DFT results

Rb2EuP4O12 (space group I-4, no. 82)
functional: r2SCAN
absolute value of the nuclear quadrupole coupling constant of europium: 53.9 MHz
maximum europium nuclear quadrupole resonance (NQR) frequency: 16.2 MHz
electric field gradient Vzz at P: -8.19 ×10²¹ V/m²
P-site field-gradient asymmetry parameter: 0.59